{"compound": "Zr2PdAl", "space_group": "P4/mmm", "method": "PBEsol+DMFT", "largest lasting moment of a d shell in the paramagnet [μB]": 0.000, "largest instantaneous moment of a d shell [μB]": 0.791, "mass enhancement of the quasiparticles": 1.006}
{"compound": "C2 Hf1 N2 Nb3", "space_group": "Cm, no. 8", "system": "(010) slab, 4.6 Å thick layer", "method": "PBEsol+DMFT", "largest lasting moment of a d shell in the paramagnet [μB]": 0.156, "largest instantaneous moment of a d shell [μB]": 1.664, "mass enhancement of the quasiparticles": 1.079}
{"compound": "φ-AgIn₂", "space_group": "I4/mcm, no. 140", "system": "Ru_{In}, 1-in-16 replacement", "method": "PBEsol+DMFT", "largest lasting moment of a d shell in the paramagnet [μB]": 0.174, "largest instantaneous moment of a d shell [μB]": 1.469}
{"compound": "LiNiPO4", "space_group": "Cmcm", "system": "Sb substituting for P, 1 in 6", "method": "PBEsol+DMFT", "largest lasting moment of a d shell in the paramagnet [μB]": 1.889, "largest instantaneous moment of a d shell [μB]": 1.918}
{"compound": "zirconium titanium tantalum nitride ZrTiTa₂N₄", "space_group": "Pmm2, no. 25", "method": "PBEsol+DMFT", "largest lasting moment of a d shell in the paramagnet [μB]": 0.137, "largest instantaneous moment of a d shell [μB]": 1.440}
{"compound": "Cr3Si-type Mo₃Pt", "system": "Mn_{Mo}, 1-in-24 replacement", "method": "PBEsol+DMFT", "largest lasting moment of a d shell in the paramagnet [μB]": 2.387, "largest instantaneous moment of a d shell [μB]": 2.955}
{"compound": "WMo2CrN4", "space_group": "P-6m2", "system": "P substituting for N (next to 3 Mo and 3 W), 1 in 16", "method": "PBEsol+DMFT", "largest lasting moment of a d shell in the paramagnet [μB]": 0.743, "largest instantaneous moment of a d shell [μB]": 2.056}
{"compound": "O7 Si2 V1 Zr1", "space_group": "C2, no. 5", "system": "Cuᵢ[0], 33 atoms per supercell", "method": "PBEsol+DMFT", "largest lasting moment of a d shell in the paramagnet [μB]": 2.920, "largest instantaneous moment of a d shell [μB]": 2.995}
{"compound": "stannite-type CuMn2InSe4", "space_group": "I-42m", "system": "Ag substituting for Mn, 1 in 8", "method": "PBEsol+DMFT", "largest lasting moment of a d shell in the paramagnet [μB]": 4.783, "largest instantaneous moment of a d shell [μB]": 4.806}
{"compound": "TiFePd4", "space_group": "Cmmm", "system": "neutral Pd-on-Fe antisite, 36-atom cell", "method": "PBEsol+DMFT", "largest lasting moment of a d shell in the paramagnet [μB]": 2.523, "largest instantaneous moment of a d shell [μB]": 2.724}
{"compound": "NbAu4", "space_group": "I4/mmm", "system": "(001) surface, 10.2 Å film", "method": "PBEsol+DMFT", "largest lasting moment of a d shell in the paramagnet [μB]": 0.113, "largest instantaneous moment of a d shell [μB]": 1.764, "mass enhancement of the quasiparticles": 1.087}
{"compound": "V-Ru-Fe compound V₃Ru₂Fe₂", "system": "film with its surfaces parallel to the (0001) planes, approximately 12 Å thick, indexed in the ordered unit cell, with Cu on the outermost Fe sites", "method": "PBEsol+DMFT", "largest lasting moment of a d shell in the paramagnet [μB]": 1.109, "largest instantaneous moment of a d shell [μB]": 2.055, "mass enhancement of the quasiparticles": 1.790}
{"compound": "γ-iron disilicide", "system": "(110) slab, 9.4 Å thick layer", "method": "PBEsol+DMFT", "largest lasting moment of a d shell in the paramagnet [μB]": 0.359, "largest instantaneous moment of a d shell [μB]": 1.716, "mass enhancement of the quasiparticles": 1.338}
{"compound": "lanthanum yttrium manganese silicide LaYMn₄Si₄", "space_group": "P4/mmm, no. 123", "method": "PBEsol+DMFT", "largest lasting moment of a d shell in the paramagnet [μB]": 2.170, "largest instantaneous moment of a d shell [μB]": 2.765}
{"compound": "nickel copper silicide NiCu₂Si", "space_group": "Fmmm, no. 69", "method": "PBEsol+DMFT", "largest lasting moment of a d shell in the paramagnet [μB]": 0.038, "largest instantaneous moment of a d shell [μB]": 0.937, "mass enhancement of the quasiparticles": 1.090}
{"compound": "Sr3Co2O4Cl2", "space_group": "I4/mmm", "system": "(101) surface, 3.8 Å film", "method": "PBEsol+DMFT", "largest lasting moment of a d shell in the paramagnet [μB]": 2.870, "largest instantaneous moment of a d shell [μB]": 2.905}